{"formula": "elementary step CH3C(O)CCHC(CCH)CH(CH)CH2* + O* → CH3C(O)CCHC(CCH)CH(C)CH2* + OH* on Ru(10-15)", "xc": "RPBE//rev-vdW-DF2", "activation barrier with respect to the separately adsorbed reactants [eV]": 1.57}